Computed values

At the harmonic transition-state theory on RPBE//rev-vdW-DF2 level, the surface step CoH* + H* → Co* + H2* on CoAl(110) terminated by both Al and Co (remark: may include the slab's own magnetism; the program warned about an electronic state; probably too high; only an estimate, as no saddle converged) shows a log10 of the forward rate constant in s⁻¹ at 200 °C, per site at unit coverages of 7.8, a log10 of the forward rate constant in s⁻¹ at 300 °C, per site at unit coverages of 9.4, a log10 of the forward rate constant in s⁻¹ at 400 °C, per site at unit coverages of 10.5 and a log₁₀(k_−1/s⁻¹), reverse step, per site with θ = 1 for each reacting adsorbate, T = 300 °C of 13.1. At the harmonic transition-state theory on rev-vdW-DF2 level, the reaction CH3CCH* + O* → CH3CC* + OH* on the Mo(321) surface (remark: this method missed its lab check on barriers) shows a log10 of the forward rate constant in s⁻¹ at 200 °C, per site at unit coverages of -0.8, a log10 of the forward rate constant in s⁻¹ at 300 °C, per site at unit coverages of 1.6, a log10 of the forward rate constant in s⁻¹ at 400 °C, per site at unit coverages of 3.3 and a log₁₀(k_−1/s⁻¹), reverse step, per site with θ = 1 for each reacting adsorbate, T = 300 °C of 4.9. According to harmonic transition-state theory on r2SCAN+rVV10//rev-vdW-DF2, the surface reaction MoONCl3(ads) + H(ads) → MoONCl2(ads) + HCl(ads) on Mo/N-terminated β-Mo2N(001) (remark: the same calculation in rev-vdW-DF2 missed its lab check on barriers; the saddle is mainly another motion than the bond's breaking) has a log10 of the forward rate constant in s⁻¹ at 200 °C, per site at unit coverages of -10.9, a log10 of the forward rate constant in s⁻¹ at 300 °C, per site at unit coverages of -6.5, a log10 of the forward rate constant in s⁻¹ at 400 °C, per site at unit coverages of -3.4 and a log₁₀(k_−1/s⁻¹), reverse step, per site with θ = 1 for each reacting adsorbate, T = 300 °C of -3.2. According to harmonic transition-state theory on rev-vdW-DF2, the dissociation of adsorbed CH3N(CH)CHCN(CH2)CH3 into adsorbed CH3N(C)CHCN(CH2)CH3 and H on Co(0001) (remark: this method missed its lab check on barriers) has a log₁₀ of the forward rate constant kf (s⁻¹) at 200 °C of 8.3, a log₁₀ of the forward rate constant kf (s⁻¹) at 300 °C of 9.2, a log₁₀ of the forward rate constant kf (s⁻¹) at 400 °C of 9.8 and a log₁₀(k_−1/s⁻¹), reverse step, per site with θ = 1 for each reacting adsorbate, T = 300 °C of 5.3. According to harmonic transition-state theory on r2SCAN+rVV10//rev-vdW-DF2, CCHCHCCHC* → CCHCHC* + CHC* on Rh(111) precovered with 6.0 O atoms/nm² (1.01 nm² surface supercell) (remark: the same calculation in rev-vdW-DF2 missed its lab check on clean surfaces' barriers; the slab's lower magnetic state isn't used) has a log₁₀ of the forward rate constant kf (s⁻¹) at 200 °C of -5.3, a log₁₀ of the forward rate constant kf (s⁻¹) at 300 °C of -2.1, a log₁₀ of the forward rate constant kf (s⁻¹) at 400 °C of 0.3 and a log₁₀(k_−1/s⁻¹), reverse step, per site with θ = 1 for each reacting adsorbate, T = 300 °C of 1.9. According to harmonic transition-state theory on r2SCAN+rVV10//rev-vdW-DF2, the dissociation of adsorbed C2H4 into adsorbed CH2CH and H on Ru(0001) (remark: the same calculation in rev-vdW-DF2 missed its lab check on barriers) has a log₁₀ of the forward rate constant kf (s⁻¹) at 200 °C of 11.3, a log₁₀ of the forward rate constant kf (s⁻¹) at 300 °C of 11.6, a log₁₀ of the forward rate constant kf (s⁻¹) at 400 °C of 11.9, a log₁₀(k_−1/s⁻¹), reverse step, per site with θ = 1 for each reacting adsorbate, T = 300 °C of 7.6 and a log10 of the reaction probability per incident gas molecule at 300 °C of 0.0. According to harmonic transition-state theory on r2SCAN+rVV10//rev-vdW-DF2, Al(C2H5)F2(ads) → AlF2(ads) + C2H5(ads) on RuAl(100) with Al termination (remark: the same calculation in rev-vdW-DF2 missed its lab check on barriers) has a log₁₀ of the forward rate constant kf (s⁻¹) at 200 °C of -3.9, a log₁₀ of the forward rate constant kf (s⁻¹) at 300 °C of -0.9, a log₁₀ of the forward rate constant kf (s⁻¹) at 400 °C of 1.2, a log₁₀(k_−1/s⁻¹), reverse step, per site with θ = 1 for each reacting adsorbate, T = 300 °C of 8.4 and a log10 of the reaction probability per incident gas molecule at 300 °C of 0.0. According to harmonic transition-state theory on rev-vdW-DF2, the reaction of adsorbed MoO2Br2 with adsorbed Si to form adsorbed MoO2Br and adsorbed SiBr on the Si-terminated (112) surface of MoSi2 in the tetragonal structure (remark: this method missed its lab check on barriers) has a log10 of the forward rate constant in s⁻¹ at 200 °C, per site at unit coverages of 1.6, a log10 of the forward rate constant in s⁻¹ at 300 °C, per site at unit coverages of 3.4 and a log10 of the forward rate constant in s⁻¹ at 400 °C, per site at unit coverages of 4.7. According to harmonic transition-state theory on optB88-vdW//rev-vdW-DF2, the reaction Ir(CH2CHCHCH2)(Cp)* + O* → Ir(CH2CHCHCH2)* + cyclo[CH(O)CHCHCHCH]* on Ir(111) (remark: the same calculation in rev-vdW-DF2 missed its lab check on barriers; the path may rise further; only an estimate, as no saddle converged) has a log10 of the forward rate constant in s⁻¹ at 200 °C, per site at unit coverages of 2.5, a log10 of the forward rate constant in s⁻¹ at 300 °C, per site at unit coverages of 4.3, a log10 of the forward rate constant in s⁻¹ at 400 °C, per site at unit coverages of 5.6 and a log₁₀(k_−1/s⁻¹), reverse step, per site with θ = 1 for each reacting adsorbate, T = 300 °C of -16.6. According to harmonic transition-state theory on r2SCAN+rVV10//rev-vdW-DF2, Si2Cl6* → SiCl2SiCl3* + Cl* on the Si-terminated Mo3Si(110) surface (remark: the same calculation in rev-vdW-DF2 missed its lab check on barriers; DFT didn't follow the whole path) has a log₁₀ of the forward rate constant kf (s⁻¹) at 200 °C of 11.5, a log₁₀ of the forward rate constant kf (s⁻¹) at 300 °C of 11.6, a log₁₀ of the forward rate constant kf (s⁻¹) at 400 °C of 11.7, a log₁₀(k_−1/s⁻¹), reverse step, per site with θ = 1 for each reacting adsorbate, T = 300 °C of 0.9 and a log10 of the reaction probability per incident gas molecule at 300 °C of -0.3. At the harmonic transition-state theory on r2SCAN+rVV10//rev-vdW-DF2 level, the surface reaction Hf(NH3)Cl4_ads → Hf(NH2)Cl4_ads + H_ads on HfN(100), Hf/N termination (remark: the same calculation in rev-vdW-DF2 missed its lab check on barriers; the program warned about an electronic state; a much lower path may exist) shows a log₁₀ of the forward rate constant kf (s⁻¹) at 200 °C of -4.8, a log₁₀ of the forward rate constant kf (s⁻¹) at 300 °C of -1.8, a log₁₀ of the forward rate constant kf (s⁻¹) at 400 °C of 0.2 and a log₁₀(k_−1/s⁻¹), reverse step, per site with θ = 1 for each reacting adsorbate, T = 300 °C of -9.9. According to harmonic transition-state theory on optB88-vdW//rev-vdW-DF2, the reaction Ti(C2H5)CpCl2* → TiCpCl2* + C2H5* on Al-terminated γ-TiAl(110) (remark: the same calculation in rev-vdW-DF2 missed its lab check on barriers; the program warned about an electronic state; the barrier may be far too high, as the path may not begin at the reactant's lowest pose) has a log₁₀ of the forward rate constant kf (s⁻¹) at 200 °C of 0.2, a log₁₀ of the forward rate constant kf (s⁻¹) at 300 °C of 2.6, a log₁₀ of the forward rate constant kf (s⁻¹) at 400 °C of 4.2 and a log₁₀(k_−1/s⁻¹), reverse step, per site with θ = 1 for each reacting adsorbate, T = 300 °C of -3.1. According to harmonic transition-state theory on RPBE//rev-vdW-DF2, bond scission in cyclo[CH(SiI)CHCHCHCH]* giving (Cp)* and SiI* on the Si-terminated (210) facet of TiSi (cell edges b < c < a) (remark: the saddle has no imaginary mode on a rigid slab; the saddle is mainly another motion than the bond's breaking) has a log₁₀ of the forward rate constant kf (s⁻¹) at 200 °C of 5.7, a log₁₀ of the forward rate constant kf (s⁻¹) at 300 °C of 6.8, a log₁₀ of the forward rate constant kf (s⁻¹) at 400 °C of 7.5 and a log₁₀(k_−1/s⁻¹), reverse step, per site with θ = 1 for each reacting adsorbate, T = 300 °C of 5.4. At the harmonic transition-state theory on RPBE//rev-vdW-DF2 level, adsorbed NH2 + adsorbed O → adsorbed NH + adsorbed OH on Si-terminated CoSi2(111) (remark: a lower minimum lies just before the saddle) shows a log10 of the forward rate constant in s⁻¹ at 200 °C, per site at unit coverages of 8.6, a log10 of the forward rate constant in s⁻¹ at 300 °C, per site at unit coverages of 9.3 and a log10 of the forward rate constant in s⁻¹ at 400 °C, per site at unit coverages of 9.8. According to harmonic transition-state theory on optB88-vdW//rev-vdW-DF2, CH3CH2CH2N(CH3)CH3_ads → CH3CHCH2N(CH3)CH3_ads + H_ads on aluminum-terminated theta-phase CuAl2(001) (remark: the same calculation in rev-vdW-DF2 missed its lab check on barriers) has a log₁₀ of the forward rate constant kf (s⁻¹) at 200 °C of -0.2, a log₁₀ of the forward rate constant kf (s⁻¹) at 300 °C of 2.0, a log₁₀ of the forward rate constant kf (s⁻¹) at 400 °C of 3.5, a log₁₀(k_−1/s⁻¹), reverse step, per site with θ = 1 for each reacting adsorbate, T = 300 °C of 0.7 and a log10 of the reaction probability per incident gas molecule at 300 °C of -6.5. At the harmonic transition-state theory on RPBE//rev-vdW-DF2 level, the surface reaction AlBrCl_ads → AlCl_ads + Br_ads on Al3Sc(111), Al/Sc termination shows a log₁₀ of the forward rate constant kf (s⁻¹) at 200 °C of 11.5, a log₁₀ of the forward rate constant kf (s⁻¹) at 300 °C of 11.7, a log₁₀ of the forward rate constant kf (s⁻¹) at 400 °C of 11.8 and a log₁₀(k_−1/s⁻¹), reverse step, per site with θ = 1 for each reacting adsorbate, T = 300 °C of 10.1. At the harmonic transition-state theory on r2SCAN+rVV10//rev-vdW-DF2 level, SiH3F* → SiH2F* + H* on the Si-terminated NbSi2(10-12) surface (remark: the same calculation in rev-vdW-DF2 missed its lab check on barriers) shows a log₁₀ of the forward rate constant kf (s⁻¹) at 200 °C of 12.9, a log₁₀ of the forward rate constant kf (s⁻¹) at 300 °C of 13.0, a log₁₀ of the forward rate constant kf (s⁻¹) at 400 °C of 13.0, a log₁₀(k_−1/s⁻¹), reverse step, per site with θ = 1 for each reacting adsorbate, T = 300 °C of 9.1 and a log10 of the reaction probability per incident gas molecule at 300 °C of 0.0.